Q: What does harmonic transition-state theory on RPBE//rev-vdW-DF2 give for the dissociation of adsorbed RhCl(PF₃)₂ into adsorbed Rh(PF₃)₂ and Cl on CH₃-precovered Rh(211) (7.9 CH₃ per nm²) (periodic surface cell of 1.78 square nanometres) (remark: the layer rearranges into a higher form than its reference, and a lower one may exist; a pose with a barely broken bond is lower; an adsorbed state may be short-lived; the barrier may be too high, as the path starts above the reactants' lowest state; the saddle has no imaginary mode on a rigid slab; the search may have missed a lower arrangement of the layer; may be too fast, as any rise to the separated fragments isn't counted; the reactant is unbound in this method, so this means little)?
A: The log10 of the rate constant of the forward reaction in s⁻¹ at 200 °C is 6.5, the log10 of the rate constant of the forward reaction in s⁻¹ at 300 °C is 7.5 and the log10 of the rate constant of the forward reaction in s⁻¹ at 400 °C is 8.3.

Task: estimate the rev-vdW-DF2 on r²SCAN+rVV10 geometries result for the reaction B-O + H2 → B-H + H-O of one molecule with one B-O bond in borosilicate glass (BSG) with 4 B atoms per 15 Si atoms (Si₃₀B₈O₇₂ cell) (lowest obtained in a survey of bonds of the same type) (remark: barely checked against measurements; the glass is a bond-switching model; probably about 0.2 eV too low, to judge by coupled cluster on molecules).
Answer: transition-state energy relative to the gas-phase molecule and pristine glass 1.76 eV

Q: What does PBEsol ΔSCF on r²SCAN+rVV10 geometries give for a Cl atom (in Cl3Hf; bonded to Hf, and to Ga of the surface) of reacted HfCl4 (split into Cl3Hf (on F and Ga) and Cl (on Ga)) on fluorinated β-Ga₂O₃(010) with 2.9 terminal F and 8.7 μ-F per nm² (0.73 nm⁻² coverage) (remark: its lab check passed, but had no case like this; the surface is metastable, as it has a lower form; other products may be lower)?
A: The Cl 2p3/2 core-level binding energy (CLBE, from the surface's pre-adsorption vacuum level, aligned to one measured peak) is 205.79 eV.

Q: What does ωB97M-V//r²SCAN+rVV10 with a CCSD(T) cluster correction give for the etch step (*NH)2(*O)SiF + HF(g) + NH3(g) → (*NH)(*O)SiF2···*NH2 + NH3(g) (HF adding across the Si-N back bond, with NH3 as the proton's relay; NH in place of two of the site's O neighbours) on OH-terminated α-cristobalite SiO₂(101) (4.9 single silanols/nm²) (in-plane supercell area: 1.63 nm2) (remark: not checked against measurements; a proton is already shared or passed in the adsorbed state)?
A: The co-adsorption energy of both molecules before reaction (negative if bound) is -1.22 eV.